- CuInP2S6-type monolayer of CuInP2S6 at the transition state of uniform reversal with its dipole like the polar form's, the polar form is taken with its dipole pointing up, in an applied vertical field D/ε0, positive upward, atoms held fixed: PBEsol (remark: not checked against measurements) energy relative to its polar form at -2 V/nm 205.28 meV per 10-atom cell, energy relative to its polar form at -1 V/nm 211.31 meV per 10-atom cell, energy relative to its polar form at -0.4 V/nm 214.98 meV per 10-atom cell, energy relative to its polar form at 0 V/nm 217.44 meV per 10-atom cell, energy relative to its polar form at 0.4 V/nm 219.93 meV per 10-atom cell, energy relative to its polar form at 1 V/nm 223.70 meV per 10-atom cell